RPBE gives Ti on Ni's site in NiSi2 in Fm-3m (remark: not checked against measurements; the real crystal may never be dilute in its defects; only metastable, as the same atoms are lower as a pair) a relative formation energy of Ti (most stable site = 0) under extreme Si-rich conditions, at which a native defect forms at no energy cost of 0.29 eV.